First-principles data

* PdTeSe2 (P2/c, no. 13): r2SCAN meta-GGA width of the photon-energy range with hyperbolic dispersion 0.00 eV, average interband ε₂ between 800 and 2500 nm 40
* CoGeTeO6 (P-31c, no. 163): r2SCAN+U Curie-Weiss temperature θCW -25 K
* Ti3Ta2Mn3 (Immm): r2SCAN meta-GGA Ta local moment -0.23 μB
* RbBa(CO3)F (P-6m2, no. 187): r2SCAN shifted to the HSE06 gap index of refraction at 589 nm for light polarized perpendicular to the c-axis 1.57, n (E ∥ c, λ = 589 nm) 1.48
* TlCu4F7 (thallium copper fluoride) (Immm, no. 71): r2SCAN meta-GGA heat of formation -1.6 eV atom⁻¹
* Y3RhGa3Si2 (yttrium rhodium gallium silicide) (P-62m, no. 189): r2SCAN meta-GGA (remark: metallic, and in good metals electrons carry most of the heat) Wiedemann–Franz electronic thermal conductivity at 300 K 20 W/(m K), bulk-to-shear modulus ratio 1.46, speed of sound (longitudinal) 5.63 km s⁻¹, vt 3.37 km s⁻¹, vm 3.73 km s⁻¹, TD 415 K, theoretical minimum κL 0.96 W/(m K)
* Ca2PoF2 (I4/mmm, no. 139): r2SCAN shifted to the HSE06 gap + SOC static refractive index n(0) 2.34, high-frequency dielectric constant 5.49, refractive index at 589 nm 2.64, long-wavelength birefringence 0.291, double refraction for 589 nm light 0.557, direct absorption onset at α = 1 μm⁻¹ 2.18 eV
* Tl5I5Br (C2/m, no. 12): r2SCAN+rVV10 density of electronic states at εF 0.37 per eV per atom
* LaSi5 (lanthanum silicide) (C2/m, no. 12): r2SCAN meta-GGA elastic stiffness C46 -9.5 GPa
* Na3ScAs2Se6 (C2/m): r2SCAN meta-GGA atomic volume 23 Å3/atom
* Mg2AgIn intermetallic (I4/mmm, no. 139): r2SCAN meta-GGA mean Bader charge on magnesium atoms 1.51 e, mean Bader charge on silver atoms -1.44 e, mean Bader charge on indium atoms -1.58 e
* EuPdGa3 intermetallic (Cmcm, no. 63): r2SCAN+U Curie-Weiss temperature θCW -41 K